First-principles data

| Compound | Space group | Method | Remark | ΔE_mix vs. F-43m AlSb and F-43m AlAs [meV atom⁻¹] |
|---|---|---|---|---|
| Al2SbAs | P-4m2 | PBE+D3(BJ) | doubtful: it includes the strain energy of another functional's geometry | 33.93 |